Relaxed structures from a DFT study of interstitial O near the interface of amorphous HfO2 on monolayer MoS2

They can include metastable forms and reference structures, such as a clean host or a free molecule. Learned potentials proposed many of the starting structures, and made any amorphous part.

A periodic cell (H16Hf92Mo32O193S64, charge +1, net moment 1 μB), relaxed in HSE06+D3(BJ):
397
Lattice="12.6898 10.9897 0 -12.6898 10.9897 0 0 0 19.6023" pbc="T T T"
S -5.039 6.896 1.523
S -1.846 6.881 1.516
S 1.327 6.89 1.542
S 7.648 6.898 1.536
S -9.779 9.661 1.543
S -3.439 9.668 1.541
S -0.247 9.655 1.516
S 2.916 9.657 1.549
S -5.043 12.396 1.536
S 7.649 12.393 1.545
S 6.063 15.132 1.546
S -1.851 17.873 1.523
S 1.325 17.88 1.537
S -0.253 20.648 1.522
S 1.316 1.402 1.563
S -3.429 4.134 1.551
S -0.258 4.135 1.556
S 2.896 4.143 1.581
S 4.469 6.912 1.578
S -6.628 9.659 1.557
S 6.064 9.657 1.572
S 9.249 9.674 1.557
S -8.217 12.399 1.559
S -1.846 12.402 1.565
S 1.32 12.391 1.558
S 4.476 12.394 1.563
S 10.843 12.402 1.577
S -6.629 15.137 1.551
S -3.432 15.128 1.553
S -0.259 15.128 1.55
S 2.897 15.13 1.574
S 4.468 17.901 1.565
Mo -1.837 8.722 3.038
Mo -1.837 19.713 3.048
Mo -0.265 0.476 3.096
Mo -1.849 3.244 3.107
Mo 1.314 3.227 3.114
Mo -6.618 5.984 3.072
Mo -3.448 5.984 3.057
Mo -0.263 5.979 3.074
Mo 2.9 5.98 3.102
Mo 6.071 5.984 3.084
Mo -8.203 8.737 3.091
Mo -5.038 8.725 3.061
Mo 1.323 8.725 3.067
Mo 4.486 8.737 3.105
Mo 7.653 8.726 3.076
Mo -9.794 11.478 3.102
Mo -6.622 11.482 3.089
Mo -3.454 11.487 3.076
Mo -0.265 11.464 3.086
Mo 2.896 11.478 3.103
Mo 6.068 11.483 3.099
Mo 9.237 11.489 3.09
Mo -8.202 14.223 3.103
Mo -5.034 14.226 3.074
Mo -1.848 14.233 3.1
Mo 1.314 14.217 3.108
Mo 4.488 14.223 3.1
Mo 7.657 14.228 3.076
Mo -3.449 16.974 3.065
Mo -0.263 16.969 3.072
Mo 2.901 16.97 3.093
Mo 1.323 19.715 3.064
S 1.302 1.385 4.636
S -3.452 4.169 4.618
S -0.267 4.171 4.636
S 2.911 4.151 4.649
S -5.027 6.904 4.598
S -1.868 6.901 4.58
S 1.315 6.902 4.621
S 4.495 6.898 4.634
S 7.663 6.901 4.611
S -9.795 9.636 4.625
S -6.607 9.643 4.625
S -3.434 9.618 4.559
S -0.261 9.616 4.586
S 2.89 9.639 4.631
S 6.082 9.645 4.639
S 9.259 9.618 4.573
S -8.203 12.39 4.638
S -5.038 12.401 4.619
S -1.873 12.384 4.621
S 1.298 12.375 4.631
S 4.484 12.394 4.641
S 7.65 12.407 4.628
S 10.819 12.386 4.636
S -6.606 15.146 4.621
S 2.91 15.143 4.642
S -3.45 15.153 4.617
S -0.267 15.159 4.63
S 6.082 15.152 4.617
S -1.864 17.888 4.586
S 1.319 17.89 4.617
S 4.498 17.89 4.619
S -0.256 20.604 4.591
H -3.643 10.127 6.664
H 9.034 10.121 6.674
H -1.406 7.414 6.925
H -1.38 18.451 6.93
H -3.641 3.376 7.139
H -3.666 14.4 7.129
O -10.22 12.987 7.237
O 2.481 13.051 7.233
O -0.798 10.667 7.256
O 11.904 10.656 7.282
O -3.538 10.798 7.343
O -0.64 13.584 7.343
O -0.516 18.518 7.345
O -0.626 2.558 7.361
H 6.276 5.435 7.433
O -0.551 7.505 7.353
O 9.152 10.784 7.359
H 6.316 16.407 7.431
O -5.921 6.267 7.54
Hf -1.961 12.189 7.531
O 1.584 4.744 7.625
O 6.69 6.302 7.555
O 3.606 6.623 7.646
Hf 10.727 12.177 7.569
O 1.574 15.767 7.612
O 3.685 17.576 7.579
O -8.364 9.783 7.798
O 4.275 9.807 7.815
O -7.386 14.872 7.796
O 5.329 14.861 7.806
O -3.735 13.817 7.899
O 8.985 13.78 7.906
O -10.768 9.743 7.955
O 1.878 9.788 7.953
O -7.53 12.073 8.244
Hf 3.577 4.736 8.289
O -1.675 4.991 8.326
Hf -9.597 11.478 8.312
Hf 3.064 11.512 8.311
O 5.149 12.081 8.267
Hf 1.027 13.863 8.34
Hf 3.591 15.704 8.258
Hf 1.042 2.835 8.359
Hf -0.055 9.284 8.395
O -1.709 16.032 8.352
Hf -0.013 20.274 8.39
O -5.115 8.992 8.459
O 7.522 8.994 8.458
Hf 0.095 5.814 8.565
Hf -9.377 8.183 8.578
Hf 3.217 8.237 8.622
Hf -6.12 13.588 8.649
Hf 0.085 16.821 8.562
Hf 6.579 13.566 8.669
Hf -6.697 10.232 8.816
Hf 5.94 10.223 8.845
O 1.363 18.449 9.018
O 1.263 7.526 9.056
Hf -5.457 7.068 9.225
O -5.195 11.674 9.23
O 1.03 1.083 9.316
Hf 7.143 7.078 9.257
O 7.485 11.65 9.261
O 1.043 12.118 9.292
O -2.036 19.785 9.335
O -3.573 6.412 9.419
O -1.987 8.84 9.398
Hf -3.578 10.066 9.394
Hf 9.059 10.054 9.393
O -2.224 11.712 9.431
O -3.641 17.41 9.443
O -7.371 8.047 9.543
O 10.451 11.674 9.463
O 2.948 3.204 9.59
Hf -3.06 4.387 9.591
O 5.261 8.097 9.564
O 2.941 14.215 9.587
O 7.516 15.312 9.566
O -5.224 15.354 9.558
Hf -3.099 15.368 9.594
O 0.545 4.245 9.897
O 0.533 15.288 9.885
O 3.72 16.543 10.141
O 3.678 5.538 10.179
O 0.427 9.716 10.35
O -9.52 11.15 10.317
O 3.152 11.164 10.314
O -0.497 6.538 10.449
O 0.464 20.631 10.36
O -6.75 13.516 10.516
O 5.951 13.514 10.539
O -0.494 17.638 10.474
O -1.594 3.166 10.602
O -1.592 14.2 10.584
O 3.029 8.293 10.744
O 3.116 19.254 10.72
O -4.235 8.536 10.833
O 8.348 8.497 10.832
O -6.886 10.556 10.751
O 5.771 10.562 10.781
Hf -2.477 7.339 10.929
Hf -2.564 18.317 10.875
O -6.139 6.198 11.049
O -4.141 13.631 11.014
O 6.441 6.203 11.061
O 8.552 13.583 11.077
Hf 1.078 18.891 11.093
Hf 0.858 7.951 11.173
Hf -11.509 11.497 11.207
Hf 1.162 11.515 11.181
Hf -8 6.932 11.283
Hf 4.577 6.983 11.292
O -3.814 10.93 11.298
O 8.861 10.891 11.332
Hf 10.31 12.525 11.349
Hf -2.383 12.566 11.312
O -2.448 16.34 11.348
O -2.433 5.33 11.368
Hf 7.089 12.029 11.45
Hf -5.584 12.051 11.414
Hf 2.964 14.992 11.446
Hf 2.937 3.985 11.461
Hf -5.868 15.141 11.548
Hf -0.498 4.662 11.637
Hf 6.883 15.124 11.556
Hf -0.506 15.718 11.627
O -1.806 20.303 11.685
Hf -8.616 10.189 11.847
Hf 4.026 10.203 11.862
O 1.531 16.434 11.94
O 1.491 5.402 11.977
O 1.801 2.28 12.1
O -1.056 8.258 12.118
O 1.804 13.298 12.084
O -0.61 0.773 12.245
O -0.642 11.772 12.192
O -0.994 19.364 12.192
O -7.818 15.203 12.297
O 4.913 15.28 12.264
O -7.424 8.586 12.455
O 5.178 8.594 12.495
O -10.585 10.202 12.466
O 2.063 10.252 12.487
Hf -4.421 9.298 12.747
Hf 8.291 9.284 12.765
O -4.477 4.663 13.05
O -3.407 7.397 12.983
O 1.51 7.886 13.028
O -8.12 11.62 13.021
O 4.565 11.625 13.04
O -5.823 13.417 13.031
O -4.514 15.681 13.024
O -3.364 18.392 13.014
O 1.478 18.857 13.006
O 3.742 6.523 13.125
O 6.858 13.409 13.066
O 3.775 17.568 13.119
O 7.139 10.848 13.194
O -5.55 10.875 13.164
O 9.826 12.641 13.336
O -2.882 12.693 13.287
O -0.372 14.603 13.336
O -0.381 3.583 13.38
O -2.732 9.84 13.509
O -0.596 17.175 13.538
O 2.766 4.02 13.692
O -0.493 6.161 13.679
O 9.934 9.803 13.686
O 2.817 15.019 13.662
Hf 1.766 6.074 13.987
Hf -1.633 7.96 14.046
Hf 1.852 17.074 13.966
Hf 1.309 2.593 14.139
Hf -1.505 11.359 14.119
Hf 1.332 13.599 14.115
O -6.648 5.972 14.176
O 6.005 5.954 14.19
Hf 11.21 11.343 14.189
Hf 4.993 7.733 14.332
Hf -7.632 7.77 14.319
Hf -4.157 14.02 14.267
Hf 8.557 13.996 14.299
Hf -1.672 18.881 14.292
Hf 4.624 4.47 14.44
Hf -4.613 6.288 14.399
O -5.482 8.323 14.388
O 7.179 8.305 14.377
Hf 1.598 9.46 14.38
Hf -6.772 11.89 14.435
Hf 4.679 15.458 14.436
Hf -4.658 17.273 14.395
Hf 1.623 20.429 14.358
O -0.436 9.606 14.523
Hf 5.914 11.883 14.452
O -11.018 11.514 14.646
O -0.421 20.537 14.574
O 1.691 11.544 14.658
O -9.099 9.132 14.803
O 3.55 9.111 14.84
O -2.671 6.203 15.144
O -7.901 13.49 15.127
O 4.801 13.497 15.138
Hf -1.119 15.792 15.08
Hf -1.118 4.793 15.202
O -2.748 17.132 15.186
O 0.936 4.559 15.337
O -0.242 12.797 15.316
O 0.939 15.602 15.265
O 1.474 18.524 15.346
O -0.25 1.744 15.371
O 1.325 7.549 15.373
O -2.491 14.295 15.412
O 3.473 16.807 15.449
O -2.488 3.271 15.47
O -4.861 4.536 15.512
O 3.435 5.861 15.458
O -5.156 12.79 15.528
O -4.904 15.521 15.504
O 7.542 12.769 15.555
O -6.952 10.308 15.652
O 5.709 10.315 15.68
O -2.486 11.559 15.794
O -2.731 8.732 15.872
O 10.195 11.503 15.855
O 9.917 8.682 15.968
O 2.25 2.576 16.102
O 2.259 13.613 16.079
O -0.737 17.776 16.13
O -7.431 7.816 16.346
O 5.228 7.82 16.355
O -0.695 6.51 16.491
O -4.828 6.945 16.477
O 7.826 6.945 16.5
Hf -5.592 8.916 16.584
Hf 7.049 8.904 16.578
O -11.026 9.67 16.621
O 1.641 9.702 16.631
O -7.427 15.503 16.588
O 5.308 15.508 16.591
Hf -11.406 11.698 16.709
Hf 1.275 11.743 16.695
Hf -8.77 9.516 16.827
Hf 3.881 9.527 16.845
Hf -1.467 13.139 16.998
Hf -1.456 2.072 17.063
Hf -2.502 7.145 17.12
Hf -8.459 13.442 17.087
Hf 4.231 13.472 17.092
O -0.864 15.202 17.087
O -0.851 4.056 17.177
Hf 0.832 7.735 17.249
O -4.589 10.548 17.156
O 8.072 10.505 17.216
Hf 1.222 15.021 17.239
Hf -2.508 18.071 17.187
Hf 0.846 18.756 17.197
Hf 1.223 3.972 17.299
Hf -5.461 5.073 17.332
Hf -2.408 10.223 17.332
O -9.347 11.514 17.276
O 3.329 11.551 17.288
Hf -5.518 16.07 17.323
Hf 3.783 5.989 17.439
Hf 10.249 10.193 17.419
O 12.081 11.074 17.434
O -0.611 11.171 17.391
Hf 3.825 16.998 17.422
Hf 7.741 12.535 17.526
Hf -4.943 12.56 17.499
O 1.641 5.917 17.843
O 3.043 7.925 17.786
O 1.591 16.956 17.789
O 3.089 18.913 17.786
O -1.059 8.507 17.912
O -6.892 12.557 17.901
O 5.796 12.597 17.919
O 0.55 2.187 18.008
O 3.24 3.987 18.034
O 0.505 13.28 17.959
O 3.232 15.033 18.012
O -1.034 19.341 18.001
O 5.633 9.425 18.145
O -7.023 9.463 18.124
O -4.896 14.438 18.138
O 7.863 14.422 18.126
O -3.507 5.676 18.226
O 9.752 12.23 18.218
O -2.935 12.324 18.155
O -3.704 8.543 18.25
O 9.029 8.496 18.319
O -3.554 16.636 18.263
O -7.012 6.08 18.505
O 5.639 6.085 18.515
H -6.845 10.336 18.495
H -3.123 4.904 18.647
H 5.836 10.264 18.57
H -3.236 15.84 18.695
H -6.853 6.829 19.083
H 5.802 6.864 19.05
H -3.827 8.439 19.195
H 8.905 8.343 19.257

A periodic cell (H16Hf92Mo32O193S64), relaxed in HSE06+D3(BJ):
397
Lattice="12.6898 10.9897 0 -12.6898 10.9897 0 0 0 19.6023" pbc="T T T"
S -5.039 6.912 1.526
S -1.845 6.897 1.514
S 1.328 6.907 1.534
S 7.653 6.918 1.526
S -9.776 9.677 1.547
S -3.439 9.685 1.534
S -0.246 9.673 1.508
S 2.918 9.678 1.542
S -5.041 12.414 1.529
S 7.653 12.413 1.544
S -3.428 15.149 1.544
S -0.254 15.149 1.548
S -6.626 15.156 1.542
S -1.844 17.895 1.52
S 1.329 17.902 1.542
S -0.247 20.667 1.524
S 1.319 1.419 1.563
S -3.427 4.152 1.553
S -0.257 4.153 1.554
S 2.898 4.16 1.573
S 4.473 6.932 1.567
S -6.627 9.675 1.559
S 6.068 9.68 1.565
S 9.255 9.696 1.552
S -8.215 12.415 1.555
S -1.843 12.423 1.557
S 1.324 12.412 1.553
S 4.479 12.417 1.56
S 10.847 12.421 1.577
S 2.9 15.153 1.578
S 6.066 15.151 1.55
S 4.471 17.919 1.57
Mo -1.835 8.741 3.033
Mo -1.834 19.733 3.048
Mo -0.262 0.494 3.097
Mo 1.317 3.246 3.111
Mo -1.845 3.262 3.108
Mo -6.616 6.002 3.078
Mo -3.445 6.003 3.059
Mo -0.261 5.997 3.07
Mo 2.905 6 3.093
Mo 6.075 6.004 3.073
Mo -5.035 8.745 3.061
Mo 1.326 8.744 3.059
Mo 7.657 8.746 3.067
Mo -8.2 8.756 3.096
Mo 4.489 8.756 3.095
Mo -9.79 11.498 3.102
Mo -6.619 11.501 3.086
Mo -3.451 11.505 3.067
Mo -0.263 11.484 3.078
Mo 2.898 11.498 3.098
Mo 6.07 11.503 3.096
Mo 9.24 11.508 3.089
Mo -8.199 14.243 3.096
Mo -5.03 14.246 3.066
Mo 1.316 14.236 3.107
Mo 4.49 14.242 3.102
Mo 7.659 14.246 3.078
Mo -1.846 14.252 3.094
Mo -3.445 16.993 3.058
Mo -0.261 16.988 3.073
Mo 2.903 16.99 3.099
Mo 1.326 19.735 3.071
S 1.305 1.406 4.635
S -3.449 4.188 4.618
S -0.262 4.19 4.634
S 2.917 4.173 4.641
S -5.024 6.923 4.602
S -1.863 6.922 4.577
S 1.32 6.921 4.614
S 4.5 6.918 4.623
S 7.666 6.921 4.601
S -3.428 9.638 4.554
S -0.259 9.637 4.579
S 9.26 9.636 4.569
S -9.791 9.658 4.629
S -6.602 9.665 4.626
S 2.893 9.656 4.623
S 6.085 9.662 4.631
S -8.197 12.412 4.635
S -5.033 12.422 4.612
S -1.87 12.402 4.614
S 1.297 12.392 4.625
S 4.485 12.411 4.64
S 7.652 12.423 4.628
S 10.821 12.404 4.636
S -6.602 15.167 4.612
S -3.448 15.172 4.61
S -0.267 15.176 4.628
S 2.911 15.159 4.645
S 6.084 15.169 4.621
S -1.863 17.906 4.585
S 1.318 17.909 4.622
S 4.5 17.909 4.627
S -0.257 20.625 4.597
H -3.658 10.144 6.66
H 9.026 10.104 6.685
H -1.396 7.459 6.934
H -3.647 3.358 7.02
H -1.436 18.445 7.003
H -3.68 14.423 7.144
O -10.163 13.034 7.194
O 2.445 12.989 7.211
O -0.528 7.556 7.334
O -0.798 10.677 7.268
O 11.878 10.659 7.313
O -3.544 10.819 7.333
O -0.63 13.575 7.324
O -0.622 2.54 7.359
O 9.125 10.778 7.361
H -6.385 16.406 7.413
O -0.563 18.521 7.394
O 6.751 6.27 7.519
Hf -1.965 12.201 7.533
H 6.275 16.392 7.482
O 1.588 4.749 7.601
O -5.986 6.266 7.59
O 3.612 6.605 7.591
Hf 10.695 12.186 7.563
O 1.576 15.746 7.606
O 3.626 17.615 7.623
O -8.38 9.778 7.8
O 4.278 9.771 7.785
O 9.019 13.827 7.835
O -7.361 14.877 7.791
O 5.301 14.862 7.789
O -10.79 9.742 7.937
O -3.747 13.83 7.906
O 1.884 9.758 7.951
O -1.701 5.109 8.131
O -7.526 12.095 8.241
O 5.104 12.051 8.245
Hf 1.061 2.833 8.322
Hf 3.592 4.728 8.263
Hf -9.608 11.475 8.257
Hf 3.058 11.478 8.302
Hf 1.033 13.838 8.339
Hf 3.575 15.726 8.258
O -1.674 15.987 8.342
O -5.157 9.04 8.444
Hf -0.049 9.303 8.411
Hf -0.034 20.287 8.443
Hf 0.092 5.825 8.502
O 7.553 8.953 8.471
Hf -9.435 8.213 8.648
Hf 3.239 8.199 8.604
Hf 0.096 16.812 8.569
Hf 6.507 13.541 8.697
Hf -6.099 13.596 8.664
Hf 5.96 10.187 8.785
Hf -6.732 10.264 8.834
O 1.292 7.489 9.045
O 1.294 18.497 9.072
O 1.181 1.067 9.243
Hf 7.203 7.008 9.242
Hf -5.522 7.139 9.237
O -5.195 11.697 9.233
O 7.419 11.669 9.236
O -3.617 6.507 9.341
O 1.015 12.092 9.301
Hf -3.084 4.521 9.395
O -2 8.882 9.392
Hf 9.054 10.046 9.42
Hf -3.609 10.099 9.388
O -2.239 11.73 9.43
O 10.365 11.707 9.447
O -3.571 17.425 9.42
O -1.996 19.86 9.448
O 5.285 8.027 9.513
O 2.91 3.267 9.585
O -7.415 8.09 9.591
O 2.946 14.189 9.555
O 7.529 15.238 9.569
O -5.211 15.399 9.568
Hf -3.078 15.402 9.606
O 0.405 4.198 9.818
O 0.575 15.248 9.904
O 3.729 5.559 10.142
O 3.673 16.528 10.137
O -9.423 11.071 10.274
O 3.142 11.147 10.31
O -0.529 6.532 10.378
O 0.458 9.67 10.375
O -0.499 17.533 10.447
O 0.497 20.691 10.397
O -1.846 3.242 10.471
O -6.735 13.534 10.527
O 5.825 13.529 10.548
O -1.582 14.191 10.585
O 3.061 8.3 10.733
O 5.761 10.434 10.72
O -4.265 8.559 10.824
O -6.812 10.534 10.786
O 3.073 19.21 10.787
Hf -2.496 7.381 10.897
O 8.435 8.514 10.859
Hf -2.479 18.348 10.948
O -6.174 6.187 11.012
O -4.14 13.648 11.026
O 6.496 6.217 11.089
Hf 0.868 7.874 11.153
Hf -11.32 11.483 11.167
Hf 1.157 11.493 11.188
O 8.305 13.528 11.231
Hf 0.891 18.9 11.185
O -2.486 5.387 11.278
Hf 4.626 6.984 11.264
O -3.818 10.944 11.301
O 8.722 10.916 11.315
Hf -2.387 12.566 11.319
Hf 10.047 12.608 11.269
Hf 4.624 17.876 11.318
Hf -5.585 12.066 11.447
Hf 2.918 14.971 11.424
O -2.435 16.336 11.379
Hf 2.962 4.027 11.467
Hf 6.852 12.003 11.53
O -0.62 1.063 11.645
Hf -0.579 4.645 11.552
Hf 6.847 15.129 11.559
Hf -5.836 15.151 11.57
Hf -0.496 15.668 11.637
Hf -8.554 10.111 11.848
Hf 4.017 10.166 11.834
O 1.45 5.423 11.895
O 1.94 2.299 12.043
O 1.513 16.415 11.967
O -1.051 8.221 12.097
O 1.793 13.273 12.092
O -1.047 19.236 12.137
O -0.653 11.743 12.187
O 4.861 15.338 12.242
O -7.797 15.202 12.298
O -7.385 8.53 12.482
O 5.186 8.579 12.509
O -10.475 10.207 12.507
O 2.11 10.285 12.52
Hf -4.441 9.293 12.752
Hf 8.248 9.292 12.766
O 4.811 11.662 12.824
O 0.021 0.828 12.908
O -4.47 4.668 13.032
O -3.423 7.398 12.97
O 1.521 7.889 13.006
O -8.044 11.578 12.994
O -4.487 15.677 13.048
O -3.418 18.395 13.009
O 1.489 18.868 13.046
O 3.729 6.49 13.07
O -5.816 13.432 13.053
O -5.496 10.898 13.213
O 6.746 13.487 13.162
O 3.752 17.562 13.167
O -0.387 3.587 13.293
O 7.207 10.9 13.296
O -2.876 12.693 13.297
O 9.913 12.664 13.3
O -0.369 14.567 13.362
O -2.732 9.821 13.492
O 9.967 9.819 13.497
O -0.493 17.13 13.646
O 2.738 4.028 13.672
O -0.498 6.158 13.66
O 2.802 14.995 13.667
Hf 1.74 6.048 13.948
Hf -1.641 7.943 14.029
Hf 1.806 17.058 13.993
Hf 1.27 2.513 14.072
Hf -1.516 11.34 14.122
Hf 1.327 13.582 14.141
Hf -1.614 18.917 14.064
O -6.653 5.94 14.185
O 6.017 5.927 14.18
Hf -7.644 7.735 14.35
Hf 4.958 7.675 14.329
Hf 11.115 11.292 14.263
Hf -4.142 14.021 14.289
Hf 8.547 13.997 14.272
Hf 4.614 4.449 14.42
Hf -4.619 6.278 14.389
O -5.484 8.309 14.405
O 7.151 8.307 14.388
Hf 1.601 9.444 14.379
Hf 4.658 15.431 14.432
Hf -4.639 17.286 14.406
Hf 1.625 20.438 14.385
O -0.435 9.587 14.509
Hf -6.767 11.875 14.458
Hf 5.913 11.909 14.5
O -0.427 20.538 14.598
O -10.929 11.496 14.72
O 1.726 11.525 14.678
O -9.11 9.081 14.849
O 3.56 9.108 14.828
O -2.677 6.185 15.121
O -7.908 13.478 15.118
O 4.726 13.453 15.143
O -2.687 17.175 15.139
Hf -1.12 4.772 15.169
Hf -1.109 15.777 15.165
O 0.92 4.543 15.299
O -0.239 12.735 15.334
O 0.95 15.541 15.313
O -0.242 1.733 15.408
O 3.459 5.885 15.419
O 1.339 7.524 15.351
O 1.411 18.509 15.383
O -2.493 3.259 15.45
O -4.852 4.513 15.497
O -5.154 12.795 15.546
O -2.485 14.269 15.452
O -4.859 15.537 15.524
O 3.462 16.775 15.474
O 7.547 12.757 15.553
O -6.966 10.29 15.665
O 5.68 10.328 15.703
O -2.497 11.52 15.8
O -2.74 8.711 15.869
O 9.955 8.729 15.917
O 10.152 11.525 15.902
O 2.252 2.576 16.086
O 2.254 13.573 16.118
O 5.219 7.798 16.347
O -0.7 6.504 16.446
O -7.424 7.79 16.375
O -0.682 17.545 16.389
O -4.828 6.918 16.474
O 7.84 6.96 16.491
Hf -5.598 8.893 16.591
Hf 7.037 8.904 16.554
O 1.638 9.665 16.624
O -7.413 15.503 16.572
O 5.31 15.459 16.587
O -11.025 9.657 16.66
Hf -11.399 11.695 16.731
Hf 1.278 11.703 16.714
Hf 3.879 9.505 16.846
Hf -8.782 9.499 16.854
Hf -1.457 13.078 17.022
Hf -1.448 2.074 17.086
Hf -2.507 7.113 17.102
Hf -8.469 13.432 17.079
Hf 4.226 13.432 17.118
O -0.845 15.077 17.146
Hf -2.49 18.105 17.115
O -0.853 4.06 17.159
Hf 0.826 7.708 17.225
O -4.603 10.532 17.166
O 8.07 10.477 17.229
Hf 0.853 18.709 17.243
Hf 1.225 3.962 17.264
Hf -5.467 5.045 17.318
Hf -2.424 10.186 17.338
O -9.343 11.511 17.312
O 3.327 11.509 17.323
Hf 1.227 14.968 17.288
Hf -5.499 16.069 17.328
Hf 3.797 5.981 17.414
Hf 10.274 10.157 17.444
O -0.618 11.115 17.405
O 12.077 11.097 17.449
Hf 3.819 16.958 17.443
Hf 7.765 12.51 17.529
Hf -4.942 12.551 17.511
O 1.643 5.904 17.81
O 3.045 7.905 17.788
O 1.647 16.9 17.846
O 3.09 18.882 17.805
O -1.071 8.46 17.916
O -6.891 12.556 17.898
O 5.814 12.563 17.917
O 0.559 2.205 18.03
O 3.248 3.99 18.016
O 0.538 13.201 18.005
O -1.028 19.426 17.953
O -7.026 9.45 18.141
O 5.631 9.389 18.146
O 7.861 14.403 18.124
O 3.255 14.978 18.052
O -3.509 5.653 18.221
O -3.719 8.512 18.244
O -2.94 12.283 18.175
O -4.894 14.435 18.15
O -3.517 16.641 18.206
O 9.072 8.489 18.34
O 9.752 12.233 18.25
O 5.646 6.094 18.507
H -6.844 10.328 18.496
O 5.683 17.028 18.516
H -3.129 4.875 18.634
H 5.841 10.23 18.566
H -3.153 15.85 18.609
H 5.8 6.912 18.987
H -6.841 6.8 19.075
H -3.843 8.384 19.185
H 8.996 8.271 19.269
